Computed values

crystal; theory; remark; result
melt-quenched amorphous GeSe (atomic ratio Ge:Se = 29:71); r2SCAN with HSE06's shift; "a learned potential made the glass; this method failed a lab check: Tauc gap, between like materials"; calculated Tauc bandgap Eg 1.691 eV
amorphous Si68Ca26Mg6 oxide; r2SCAN with HSE06's shift; a learned potential made the glass; "calculated Tauc bandgap Eg 6.510 eV; refractive index at a wavelength of 633 nm 1.564"
melt-quenched amorphous Al–Y–B–Si–O (13.4 at.% Al, 8.8 at.% Y, 8.1 at.% B, 8.1 at.% Si and 61.6 at.% O); r2SCAN with HSE06's shift; a learned potential made the glass; "calculated Tauc bandgap Eg 6.416 eV; refractive index at a wavelength of 633 nm 1.689"
melt-quenched amorphous Hf–La–Y–O–N (25.4 at.% Hf, 6.8 at.% La, 5.7 at.% Y, 47.2 at.% O and 14.9 at.% N); r2SCAN with HSE06's shift; a learned potential made the glass; "calculated Tauc bandgap Eg 3.796 eV; refractive index at a wavelength of 633 nm 2.224"
amorphous As25In5Se70; r2SCAN with HSE06's shift; "a learned potential made the glass; this method failed a lab check: Tauc gap, between like materials"; calculated Tauc bandgap Eg 1.506 eV
amorphous Nb70Si22Ta8 oxide; r2SCAN with HSE06's shift; a learned potential made the glass; "calculated Tauc bandgap Eg 4.318 eV; refractive index at a wavelength of 633 nm 2.042"
melt-quenched amorphous SiTeSe (atomic ratio Si:Te:Se = 36:31:33); r2SCAN with HSE06's shift; "a learned potential made the glass; this method failed a lab check: Tauc gap, between like materials"; calculated Tauc bandgap Eg 1.678 eV
melt-quenched amorphous Si–Mg–O (28.8 at.% Si, 6.8 at.% Mg and 64.4 at.% O); r2SCAN with HSE06's shift; a learned potential made the glass; "calculated Tauc bandgap Eg 6.735 eV; refractive index at a wavelength of 633 nm 1.519"
melt-quenched amorphous SbTeS (atomic ratio Sb:Te:S = 53:28:19); r2SCAN with HSE06's shift; "a learned potential made the glass; this method failed a lab check: Tauc gap, between like materials"; calculated Tauc bandgap Eg 0.600 eV
melt-quenched amorphous GeAsSe (atomic ratio Ge:As:Se = 32:13:55); r2SCAN with HSE06's shift; "a learned potential made the glass; this method failed a lab check: Tauc gap, between like materials"; calculated Tauc bandgap Eg 1.329 eV
melt-quenched amorphous Al–B–O (24.4 at.% Al, 15.6 at.% B and 60 at.% O); r2SCAN with HSE06's shift; a learned potential made the glass; "calculated Tauc bandgap Eg 6.298 eV; refractive index at a wavelength of 633 nm 1.606"
melt-quenched amorphous PTeSe (atomic ratio P:Te:Se = 5:60:35); r2SCAN with HSE06's shift; "a learned potential made the glass; this method failed a lab check: Tauc gap, between like materials"; calculated Tauc bandgap Eg 0.629 eV
melt-quenched amorphous Y–Si–Al–O (21.6 at.% Y, 11 at.% Si, 5.3 at.% Al and 62.2 at.% O); r2SCAN with HSE06's shift; a learned potential made the glass; "calculated Tauc bandgap Eg 5.915 eV; refractive index at a wavelength of 633 nm 1.810"
amorphous Y34Hf33Si33 oxide; r2SCAN with HSE06's shift; a learned potential made the glass; "calculated Tauc bandgap Eg 5.903 eV; refractive index at a wavelength of 633 nm 1.853"
melt-quenched amorphous Al–Hf–O (33.5 at.% Al, 5.4 at.% Hf and 61.1 at.% O); r2SCAN with HSE06's shift; a learned potential made the glass; "calculated Tauc bandgap Eg 5.934 eV; refractive index at a wavelength of 633 nm 1.751"
melt-quenched amorphous B–Zr–Si–O–N (26 at.% B, 8.7 at.% Zr, 4.7 at.% Si, 50.3 at.% O and 10.3 at.% N); r2SCAN with HSE06's shift; a learned potential made the glass; "calculated Tauc bandgap Eg 4.758 eV; refractive index at a wavelength of 633 nm 1.761"
melt-quenched amorphous Si–Ca–O–N (24.2 at.% Si, 19 at.% Ca, 35.8 at.% O and 21 at.% N); r2SCAN with HSE06's shift; a learned potential made the glass; "calculated Tauc bandgap Eg 4.998 eV; refractive index at a wavelength of 633 nm 1.806"
melt-quenched amorphous InGeSe (atomic ratio In:Ge:Se = 14:49:37); r2SCAN with HSE06's shift; "a learned potential made the glass; this method failed a lab check: Tauc gap, between like materials"; calculated Tauc bandgap Eg 0.532 eV
melt-quenched amorphous Hf–Zr–O (29.7 at.% Hf, 3.7 at.% Zr and 66.7 at.% O); r2SCAN with HSE06's shift; a learned potential made the glass; "calculated Tauc bandgap Eg 5.348 eV; refractive index at a wavelength of 633 nm 2.106"
melt-quenched amorphous Zr–Hf–Si–La–O (14.3 at.% Zr, 8.9 at.% Hf, 6.5 at.% Si, 4.4 at.% La and 65.9 at.% O); r2SCAN with HSE06's shift; a learned potential made the glass; "calculated Tauc bandgap Eg 5.464 eV; refractive index at a wavelength of 633 nm 2.008"
melt-quenched amorphous GeAsSbSe (atomic ratio Ge:As:Sb:Se = 28:26:15:31); r2SCAN with HSE06's shift; "a learned potential made the glass; this method failed a lab check: Tauc gap, between like materials"; calculated Tauc bandgap Eg 0.707 eV
amorphous Ta60Ba40 oxide; r2SCAN with HSE06's shift; a learned potential made the glass; "calculated Tauc bandgap Eg 5.086 eV; refractive index at a wavelength of 633 nm 1.919"
melt-quenched amorphous Al–B–O–N (31.7 at.% Al, 12.3 at.% B, 35.8 at.% O and 20.1 at.% N); r2SCAN with HSE06's shift; a learned potential made the glass; "calculated Tauc bandgap Eg 5.101 eV; refractive index at a wavelength of 633 nm 1.796"
melt-quenched amorphous Ta–Si–Hf–O (13.7 at.% Ta, 9.6 at.% Si, 7.8 at.% Hf and 68.9 at.% O); r2SCAN with HSE06's shift; a learned potential made the glass; "calculated Tauc bandgap Eg 5.041 eV; refractive index at a wavelength of 633 nm 1.901"